Calculated properties

[r2SCAN+rVV10] NiCuAl2 in Fm-3m: volume = 12.2 Å³/atom
[r²SCAN] Pb₂In₈Tl in I4/mmm: net moment = 0.00 μB/atom
[Boltzmann equation in r2SCAN] LaSbSiO₆ in P312, temperature: 300, grain: 20: mean lattice thermal conductivity at 300 K by the Boltzmann equation in r2SCAN = 9.46 W/(m K), lattice thermal conductivity in its worst direction at 300 K by the Boltzmann equation in r2SCAN = 8.04 W/(m K), ratio of the best direction's lattice thermal conductivity to the worst's at 300 K by the Boltzmann equation in r2SCAN = 1.27, mean width of the phonons, as a share of their frequency, at 300 K by the Boltzmann equation in r2SCAN = 1.12 %, share of the lattice thermal conductivity that is tunnelling between modes at 300 K by the Boltzmann equation in r2SCAN = 2.02 %, mean lattice thermal conductivity in r2SCAN at 300 K in grains of 20 nm = 3.9 W/(m K)
[r²SCAN] MgCaBaTe₃ in Cmcm: energy of formation = -1.67 eV/atom
[r2SCAN+U] NbVO5 in Pnma: bulk modulus = 40 GPa
[r2SCAN+U] Pt₃Lu₄GeO₁₄ in R3̄m, non-spin-polarized: density = 10.44 g/cm³
[phonons alone in r2SCAN, at 300 K] ZrTiSi in P-62m: mean free path of electrons at 300 K in r2SCAN = 7.0 nm
[r2SCAN+rVV10] Au2HgZn2 in I4/mmm: energy of formation = -0.10 eV/atom
[r2SCAN+U] Pt₃Cu₂O₈ in C2/m: largest atomic moment = 0.68 μB, magnetisation = 0.00 T, lead of parallel spins over the best other order = -26 meV per magnetic atom
[HSE] AlBe₄Ir in F4̄3m: least vertical distance from the electrons' band to the next, near its edge, in HSE06, up to 5 eV = 2.84 eV
[r2SCAN+rVV10] Ag₃PS₄ in Pmn2₁: energy of formation = -0.25 eV/atom
[r2SCAN+U] LiCo(PO4)F in P-1: net moment = 0.00 μB/atom
[HSE06+D3] NOF₃ in R3m: energy of formation = -0.51 eV/atom
[GGA-PBEsol] Zn₂CuNi₂Lu in Cmmm: phonon-limited resistivity at 300 K along the best direction, with spin-orbit coupling = 7.43 μΩ cm, ratio of the highest to the lowest resistivity by direction, with spin-orbit coupling = 1.70, phonon-limited resistivity at 77 K by Ziman's formula, with spin-orbit coupling = 1.72 μΩ cm, rise of the phonon-limited resistivity with temperature at 300 K, with spin-orbit coupling = 0.357 % per K, Drude lifetime of the electrons at 300 K, with spin-orbit coupling = 16.9 fs, plasma energy in PBEsol, with spin-orbit coupling = 5.37 eV
[Boltzmann equation in r2SCAN+rVV10] Al₂PdTe₄ in I4/m, temperature: 300 (remark: relaxed again to a volume 9% larger than its try's): mean lattice thermal conductivity in r2SCAN with dispersion forces at 300 K = 6.1 W/(m K), lattice thermal conductivity in its worst direction at 300 K by the Boltzmann equation in r2SCAN = 5.85 W/(m K), ratio of the best direction's lattice thermal conductivity to the worst's at 300 K by the Boltzmann equation in r2SCAN = 1.12, mean width of the phonons, as a share of their frequency, at 300 K by the Boltzmann equation in r2SCAN = 1.02 %, share of the lattice thermal conductivity that is tunnelling between modes at 300 K by the Boltzmann equation in r2SCAN = 0.63 %
[rev-vdW-DF2] WSi₄As₂P₄ in P2₁/m: energy of formation = -0.13 eV/atom